Computed values

| Formula | Space group | Case | experimental value | Theory | Result |
|---|---|---|---|---|---|
| chromium ditelluride | - | two-dimensional structure, uniaxially strained in-plane by +4%, normal to a shortest lattice vector | - | GGA-PBEsol | net spin moment 0.81 μB per atom |
| Al₂Fe₄NbTa | No. 166 | - | - | GGA-PBE | unit-cell parameter a 4.177 Å; cell parameter along the c axis 20.46 Å; volumetric mass density 8.883 g/cm³; average nearest-neighbor distance 2.557 Å |
| BiFeLiNbO₆ | No. 6 | - | - | GGA-PBEsol | average distance from the Fe site to its 6 nearest neighbors 2.119 Å |
| ordered Si₀.₅Ge₀.₅ | No. 119 | - | Si0.5Ge0.5 (alloy, amorphous): optical gap 1.45 eV (film, hydrogenated a-Si,Ge:H, about 50 at.% Ge, glow discharge, Tauc plot) | GW (G₀W₀@PBE) | calculated band gap 0.94 eV |
| ordered W₀.₁₂₅Mo₀.₈₇₅N | No. 10 | - | - | r²SCAN | density of states within about 0.4 eV of the Fermi energy 0.378 states/eV per atom |
| ordered In₀.₄Al₀.₆As | No. 160 | (0001) biaxial strain, ε = +1% | - | LDA | unit-cell parameter a 4.136 Å; cell parameter along the c axis 49.94 Å; volumetric mass density 4.615 g/cm³; average nearest-neighbor distance 2.485 Å; min. Al–1NN distance 2.429 Å; longest Al bond length in the first coordination shell 2.502 Å |
| bcc nickel | - | - | Ni (bcc, Im-3m): a = 2.82 Å (film, for GaAs(001), epitaxial on GaAs(001), grown at 170 K); Ni (cubic close-packed, Fm-3m): density 8.902 g/cm³ (298 K) | GGA-PBE | volumetric mass density 8.876 g/cm³; average nearest-neighbor distance 2.425 Å; unit-cell parameter a 2.800 Å; average distance from the Ni site to its 8 nearest neighbors 2.425 Å |
| Ga₂IP | No. 156 | - | - | LDA | enthalpy of formation -0.21 eV atom⁻¹ |